At the HSE level, an Al vacancy near the heterointerface of Al₀.₂₅Ga₀.₇₅N grown pseudomorphically on GaN(0001) (3.5 Å into the Al0.25Ga0.75N from interface 2, the N face, (000-1), of GaN against Al0.25Ga0.75N, at a site bonded to 4 N) (remark: one site in one model; this method missed its lab check) shows an energy of the 0/-1 transition level relative to the valence-band edge of GaN of 1.37 eV, an E_CBM(GaN) − ε(0/-1) of 1.84 eV, an energy of the 0/-1 transition level relative to the valence-band edge of Al₀.₂₅Ga₀.₇₅N of 1.62 eV, an E_CBM(Al₀.₂₅Ga₀.₇₅N) − ε(0/-1) of 2.10 eV, an energy of the -1/-2 transition level relative to the valence-band edge of GaN of 1.76 eV and an E_CBM(GaN) − ε(-1/-2) of 1.45 eV.
According to r²SCAN on HSE06 geometries, the zinc-nitrogen pair (Zn_Sn–N_O) in cassiterite (SnO₂) (charge 0, spin 1/2, about C1 symmetry, nucleus: O with 3 Sn at 2.05 to 2.08 Å, 2.8 Å from the atom with the most spin) (remark: in a test radical the isotropic part was over 25% off the all-electron value) has a ¹⁷O isotropic hyperfine coupling constant of -10.9 MHz and a ¹⁷O dipolar hyperfine coupling T (A∥ = a_iso + 2T) of -5.56 MHz.
According to HSE06 ΔSCF on r²SCAN geometries, an O atom (neighbours Ga at 1.85 Å (which has 4 O), In at 2.15 Å (5 O), In at 2.28 Å (6 O)) in amorphous In-Ga-Zn-O (In:Ga:Zn = 3:2:1) (defect-free, quenched sample 6) (remark: not checked against measurements; a learned potential made the glass) has a ΔEB(O 1s) with respect to the pristine-film O average of 0.01 eV.
At the r²SCAN+rVV10 level, the etch step (*Ge)2(*GeCl)SiCl + Cl(g) → (*Ge)2SiCl2 + *GeCl• (Cl• breaking the Si-Ge dimer bond, from the Si side) on Si₀.₅Ge₀.₅(100)(2×1) with one Cl per dimer atom (at a site where one Si atom starts bonded to Cl at 2.04, Ge at 2.38, Ge at 2.39, Ge at 2.46 Å, 1.22 nm² cell) (remark: one random arrangement of the alloy; without the halogen atom's spin-orbit coupling) shows a ZPVE correction to the adsorption energy before reaction of 0.01 eV and a change in zero-point energy from the separated reactants to the product of 0.03 eV.
According to r²SCAN+rVV10, a Br atom (in a molecule with no bond to the surface; bonded to Ti; one of 4 alike) of intact adsorbed TiBr4 on a-SiO₂ (4.1 OH/nm²) (coverage 0.69 per nm²) (remark: one small patch, and a learned potential made the glass; the surface is metastable, as it has a lower form) has a r(Br-Ti) of 2.31 Å and a vertical offset Δz from the highest non-H atom of the pre-adsorption surface of -1.7 Å.
According to harmonic transition-state theory on optB88-vdW//rev-vdW-DF2, the reaction HCOOH* → HCO* + OH* on Ru(0001) precovered with 1.3 hfac per nm² (1.59 nm² cell, hfac: hexafluoroacetylacetonate) (remark: the same calculation in rev-vdW-DF2 missed its lab check on clean surfaces' barriers; an adsorbed state may be short-lived) has a base-10 logarithm of the forward reaction rate constant in s⁻¹ at 200 °C of 8.1, a base-10 logarithm of the forward reaction rate constant in s⁻¹ at 300 °C of 8.9 and a base-10 logarithm of the forward reaction rate constant in s⁻¹ at 400 °C of 9.4.
At the GGA-PBEsol level, Cl diffusion along the coincidence interface of Cu(111) with Ta-terminated trigonal Ta2N(0001) (matched at 13:9 surface cells, rotated by 13.9°, Ta2N strained by -1.2% and -1.2%) (remark: the same calculation in r2SCAN missed its lab check; an idealized interface) shows a segregation energy relative to the most stable site in bulk Cu (negative = favourable) of -0.86 eV.
At the HSE06 ΔSCF on r²SCAN+rVV10 geometries level, a C atom (in C9H17N2Zr; bonded to 3 H and N; one of 4 alike) of reacted ZrCp(NMe2)3 (split into C9H17FN2Zr (with F from the slab, on F) and C2H6N (on Si)) on fluorine-passivated Si(100)-2×1 surface with a single F on every dimer atom (coverage 0.85 per nm²) (remark: not checked against measurements; other products may be lower) shows a C 1s core-level shift relative to C bonded to 3 H and N in gas-phase ZrCp(NMe2)3 of 0.39 eV.